tetragonal F4 I1 Na1 (I4/mcm, #140) / DFT (r2SCAN) / hole effective mass m_h* in the (001) plane: 23 m_e / hole eff. mass (c direction): 21 m_e
orthorhombic Eu3 O6 Si1 (Cmc2_1, #36) / DFT (r2SCAN) / magnetic moment per atom: 1.90 μ_B/atom
tetragonal Ca2 Ga1 In5 (I4/mmm, #139) / DFT (r2SCAN) / width of the hyperbolic frequency range: 0.00 eV / mean imaginary dielectric constant ε₂ due to interband transitions at wavelengths of 800 to 2500 nm: 48
monoclinic Br6 Mn1 Ra2 (P2_1/c, #14) / r²SCAN+U+rVV10 / magnitude of m_s(Mn) with SOC: 4.54 Bohr magnetons